Simulation summary

DFT (r2SCAN) run on monoclinic Ra₅SrO₆ (space group C2/m) finished: r2SCAN gap without the coupling = 2.36 eV
hybrid DFT (HSE06) run on spinel zinc indate finished: calculated band gap = 2.95 eV
DFT (r2SCAN) run on TaFeIrAl (space group F-43m) finished: states at the Fermi level = 0.28 per eV per atom
DFT (r2SCAN) run on orthorhombic La₃Y₂Ag₃ (space group Immm) finished: permittivity at 633 nm (ε1) = -4.3, permittivity at 633 nm (ε2) = 15
DFT (r2SCAN) run on orthorhombic TiCoCu (space group Cmcm) finished: formation energy = -0.21 eV/atom
DFT (r2SCAN) run on tetragonal Ag₂Cu₂TiS₄ (space group I4̄2m) finished: shear modulus = 22.4 GPa, Young's modulus = 60.2 GPa, Poisson ratio = 0.34, density = 4.82 g/cm³, hydrostatic bulk modulus = 64.3 GPa, universal anisotropy index = 0.52
r2SCAN+rVV10 run on rhombohedral CaGe₃Br₈ (space group R3̄m) finished: nearest neighbours (Ge–Br) = 2.81 Å, nearest neighbours (Ca–Br) = 2.87 Å
DFT (r2SCAN) run on tetragonal Hf₂Ru₅GaB₂ (space group P4/mbm) finished: electrons per atom (filled shells, Hf 5d) = 2.8, band centre from the Fermi level (filled shells, Hf 5d) = -2.75 eV, electrons per atom (filled shells, Ru 4d) = 7.3, band centre from the Fermi level (filled shells, Ru 4d) = -2.54 eV, electrons per atom (filled shells, Ga 4s) = 1.0, band centre from the Fermi level (filled shells, Ga 4s) = -7.17 eV
DFT (r2SCAN) run on trigonal Sr₃Ni₂Zn₂P₄ (space group P3̄m1) finished: spin polarisation of current = -8 %
DFT (r2SCAN) run on rhombohedral Na₂Pd₃Si (space group R3̄m) finished: interband ε2 (3 eV) = 11, interband ε2 (5 eV) = 4.1
DFT (r2SCAN) run on tetragonal HfZr₁₂In₃ (space group P4/mmm) finished: states at Fermi level with spin-orbit coupling = 0.93 per eV per atom
r2SCAN+rVV10 run on rhombohedral Ba₂SrAs (space group R3m) finished: magnetisation = 0.053 T, spin polarisation at Fermi level = 81 %